Simulation summary

initially bare Cu(111), then modified (added O: 9.1 per nm²), recoil ejection of Cu from the surface, kick along the outward normal to the Cu atom, which has 6 Cu-Cu and 2 Cu-O bonds to the surface and lies 0.75 Å below the highest atom, 0.66 nm² cell at 0 K, one trajectory after a recoil of 7.825 eV | r²SCAN molecular dynamics (remark: may be off, as the trajectory didn't conserve energy well) | maximum restoring force on the Cu atom: 2.55 eV/Å | copper height increase Δh at peak force: 0.50 Å | polar angle of the outgoing velocity as the Cu comes free: 26 ° | in-plane E$_{k}$ of the Cu recoil as it escapes the surface: 0.23 eV | slab kinetic energy as the Cu atom clears the surface: 1.05 eV | largest displacement of any substrate atom when the copper atom breaks free of the surface: 0.84 Å